Compound	Space group	Method	Result
Y6SnTe2Se3	C2/m, no. 12	r²SCAN+rVV10	total DOS at the Fermi energy calculated with SOC 0.39 per eV per atom
La5Ni2In	I4/mcm, no. 140	r²SCAN	plasma frequency ω_p 2.15 eV; root mean square (RMS) electron velocity on the Fermi surface 2.47 ×10⁵ m/s; electrical resistivity times electron MFP 28.2 ×10⁻¹⁶ Ω m²; smallest intraband plasma frequency 2.14 eV; plasma frequency along the direction where it is highest 2.16 eV; ρλ product along the best axis 27.6 ×10⁻¹⁶ Ω m²
BaLa2Pt9	R-3m	r²SCAN	Ba 5d PDOS at E_F (states/eV/Ba atom) 0.31; La 5d PDOS at E_F (states/eV/La atom) 0.31; La 4f PDOS at E_F (states/eV/La atom) 0.047; Pt 5d PDOS at E_F (states/eV/Pt atom) 0.64
NbVCAs	P-3m1	r²SCAN	mean Bader atomic volume of niobium 12.3 Å^3; mean Bader atomic volume of vanadium 8.9 Å^3; mean Bader atomic volume of carbon 11.7 Å^3; mean Bader atomic volume of arsenic 19.6 Å^3